HSE06-D3(BJ) run on hydroxylated α-cristobalite SiO₂(101) (single silanols, 4.9 OH/nm²), band of the O-H stretch of weakly hydrogen-bonded OH bonded to Si (the lower in wavenumber of 2 such; 2 modes per cell) at the reacting site before the step O-H* + SiMe3(NMe2) → O-SiMe3* + HNMe2, 1.6 nm² surface cell finished: average length of the stretching bonds = 0.964 Å